{"compound": "gallium vanadate", "space_group": "P3₁21", "method": "PBE+U", "largest spin moment on one atom [μB]": 0.000}
{"compound": "KAgTe", "space_group": "P4/nmm", "system": "ε_[100] = +1%, uniaxial", "method": "DFT (PBEsol)", "energy relative to the unstrained cell [meV/atom]": 0.389, "uniaxial stress, positive in tension [GPa]": 0.424}
{"compound": "Mg₂PbPBr₃", "space_group": "P4/mmm", "method": "PET-OMat-S (machine-learned potential)", "formation energy [eV/atom]": -0.88}
{"compound": "Ba₂TiNbO₆", "space_group": "P4/mmm", "method": "DFT-LDA", "volume [Å³/atom]": 12.8}
{"compound": "KLiTaNbO₆", "space_group": "R3", "method": "RPBE", "calculated band gap [eV]": 2.69}
{"compound": "ordered CdS₀.₅Te₀.₅", "space_group": "P4̄m2", "method": "DFT (PBE)", "volume [Å³/atom]": 30.9}
{"compound": "GdV₂Ge₂", "space_group": "I4/mmm", "system": "in the unit cell of GdMn₂Ge₂", "method": "r2SCAN meta-GGA", "density of states within about 0.2 eV of the Fermi level [states/eV per atom]": 0.508, "spin polarisation near the Fermi level [%]": 17.77, "largest spin moment on one atom [μB]": 6.856}
{"compound": "TiNbO4", "space_group": "I-4m2", "method": "HSE06 hybrid DFT", "largest spin moment on one atom [μB]": 0.610}
{"compound": "NbMoS4", "system": "sheet, +1% uniaxial strain in its plane, at right angles to a shortest lattice vector", "method": "DFT-LDA", "density of states within about 0.2 eV of the Fermi level [states/eV per atom]": 0.487}
{"compound": "strontium zinc oxide", "space_group": "P3m1", "system": "at 0.5 GPa", "method": "DFT (PBE)", "lattice constant a [Å]": 3.677, "lattice constant c [Å]": 5.804, "density [g/cm³]": 4.521, "mean distance to the nearest neighbour [Å]": 2.090}
{"compound": "NiCuAl₆", "space_group": "P6̄m2", "method": "DFT (PBEsol)", "density of states within about 0.2 eV of the Fermi level [states/eV per atom]": 0.492}
{"compound": "NbTa3", "space_group": "Cmmm", "method": "r2SCAN meta-GGA", "density of states within about 0.2 eV of the Fermi level [states/eV per atom]": 1.371, "mean Fermi velocity [10⁵ m/s]": 4.614}
{"compound": "Sc₅In₂N₇", "space_group": "C2/m", "system": "-0.75% (001) biaxial strain", "method": "PET-OMat-S (machine-learned potential)", "volume [Å³/atom]": 11.8}
{"compound": "KLaHf₂O₆", "space_group": "Pmm2", "method": "DFT-LDA", "density [g/cm³]": 7.871, "mean distance to the nearest neighbour [Å]": 2.161, "lattice constant a [Å]": 4.030, "lattice constant b [Å]": 8.168, "lattice constant c [Å]": 4.044, "mean distance from the Hf site to its 6 nearest neighbours [Å]": 2.041}
{"compound": "ordered W₀.₅Mo₀.₅Se₂", "space_group": "P6̄m2", "method": "GFN1-xTB (tight binding)", "volume [Å³/atom]": 19.3}
{"compound": "Sc2Ta2Al3GaSi4", "space_group": "C2", "system": "-2% biaxial strain in the (001) plane", "method": "PET-OMat-S (machine-learned potential)", "volume [Å³/atom]": 16.0}